First-principles data

formula & symmetry & case & theory & remark & result \\
\hline
NbTe2 & P63/mmc & sheet, 3 layers & HISS & - & density of states within about 0.2 eV of the Fermi level 0.548 states/eV per atom \\
AgIn4(001) & I4/m, no. 87 & 4.9 Å film & HISS & doubtful & density of states within about 0.2 eV of the Fermi level 0.587 states/eV per atom \\
SrMg4(110) & I4/m, no. 87 & 15.2 Å film & rev-vdW-DF2 & - & density of states within about 0.2 eV of the Fermi level 0.574 states/eV per atom \\
TiNbMnRu & P4mm & (110) surface, 15.0 Å film & r²SCAN & - & density of states within about 0.2 eV of the Fermi level 0.502 states/eV per atom \\
LaIrSb & P-62m & (10-10) surface, 12.9 Å film & GGA-PBEsol & - & density of states within about 0.2 eV of the Fermi level 0.472 states/eV per atom \\
Mg2RuGa & P63/mmc & (10-10) surface, 14.9 Å film & optB88-vdW & - & density of states within about 0.2 eV of the Fermi level 0.556 states/eV per atom \\
AuAg & Imma & (001) surface, 10.1 Å film & MS-B86bl & doubtful & density of states within about 0.2 eV of the Fermi level 0.256 states/eV per atom \\
MgPtPdAl & F-43m & (110) surface, 4.4 Å film & HSE & - & density of states within about 0.2 eV of the Fermi level 0.386 states/eV per atom \\
Sc3IrRh2Sn3 & P-62m & (10-10) surface, 19.2 Å film & GGA-PBEsol & - & density of states within about 0.2 eV of the Fermi level 0.700 states/eV per atom \\
VMoAs4(010) & Cm, no. 8 & 4.9 Å film & r²SCAN & - & density of states within about 0.2 eV of the Fermi level 0.609 states/eV per atom \\
HfW3C4 & C2/m, no. 12 & - & r2SCAN+SOC & - & density of states within about 0.2 eV of the Fermi level 0.322 states/eV per atom \\
SrMgZnGa2 & I-4m2 & (100) surface, 4.4 Å film & optB88-vdW & doubtful & density of states within about 0.2 eV of the Fermi level 0.471 states/eV per atom \\
BaAg2(11-20) & P6/mmm, no. 191 & 9.6 Å film & HSE12 & doubtful & density of states within about 0.2 eV of the Fermi level 0.399 states/eV per atom \\
CoPt2Ni & Pmm2, no. 25 & - & OFR2 & - & density of states within about 0.2 eV of the Fermi level 1.063 states/eV per atom; mean Fermi velocity 3.087 10⁵ m/s; spin polarisation near the Fermi level -61.03 %; largest spin moment on one atom 1.968 μB \\
Mn2Pt5Zn & - & (100) thin film, about 8 Å thick ({110} on the underlying cubic axes), with Cr for the outermost Mn & BEEF-vdW & - & density of states within about 0.2 eV of the Fermi level 0.899 states/eV per atom; spin polarisation near the Fermi level 41.90 %; largest spin moment on one atom 3.796 μB \\
PtNiCu6(010) & C2/m, no. 12 & 7.3 Å film & GGA-PBEsol & doubtful & density of states within about 0.2 eV of the Fermi level 0.536 states/eV per atom \\